With DFT (r2SCAN), we obtain for a neutral Zn-on-Bi antisite in AsBiSr2Zn (P21/m) (30-atom cell, chemical potentials of the pure elements) a formation energy E_f of 2.39 eV. With r2SCAN+D3(BJ), we obtain for a neutral Al-on-Sb antisite in Al6As5Sb (Pmm2) (72-atom cell, from the pure elements) (remark: doubtful) a formation energy E_f of 2.80 eV.